Computed values

1. 4H-carborundum, substitutional B impurity at the Si site (B$_{Si}$), 4H polytype, charge 0, spin 1/2, on the hexagonal site of Si, about Cs symmetry, nucleus: C with 3 Si at 1.86 Å, with the most spin: PBEsol on HSE06 geometries A$_{iso}$(¹³C) 53.6 MHz, axial component b of the carbon-13 hyperfine tensor (A∥ = a + 2b) 38.7 MHz, spin-up minus spin-down electron count in the atom's Voronoi cell 0.430 electrons
2. gas-phase reaction ZnCl(NEt2) → ZnCl(NHEt) + C2H4: r2SCAN-D4//PBE0-D3(BJ) (remark: not checked against measurements) ΔH$_{rxn}$ at 298 K 90.6 kJ/mol
3. P-doped silica glass (PSG, atomic P/Si = 1/8, Si$_{32}$P$_{4}$O$_{74}$ supercell), one Ne atom: transition-state theory on PBE0-D3(BJ) on r2SCAN+rVV10 geometries (remark: not checked against measurements; the glass is a bond-switching model; uncertain by an order of magnitude or more; a real film may be far more permeable; in some cells the top is approximate, as no saddle converged) log10 of the permeability coefficient in mol/(m·s·Pa) at infinite dilution and 25 °C, median over 5 simulation cells -20.9, log10 of the permeability coefficient in mol/(m·s·Pa) at infinite dilution and 200 °C, median over 5 simulation cells -18.3, log10 of the permeability coefficient in mol/(m·s·Pa) at infinite dilution and 400 °C, median over 5 simulation cells -16.9, log10 of the permeability coefficient in mol/(m·s·Pa) at infinite dilution and 900 °C, median over 5 simulation cells -15.5
4. β-trisilicon tetranitride, Au interstitial defect (Au$_{i}$), net spin moment: 1 μB for charge 0, 0 μB for charge -1: r2SCAN (remark: such values missed their lab check) Franck–Condon relaxation energy in charge state 0 after a vertical transition from charge state -1 0.81 eV, S (q = 0, from the q = -1 geometry) 12, effective vibrational quantum ħΩ at charge 0 along the generalized coordinate Q between charge states 0 and -1 56 meV, Franck–Condon relaxation energy in charge state -1 after a vertical transition from charge state 0 0.84 eV, S (q = -1, from the q = 0 geometry) 13, effective vibrational quantum ħΩ at charge -1 along the generalized coordinate Q between charge states 0 and -1 58 meV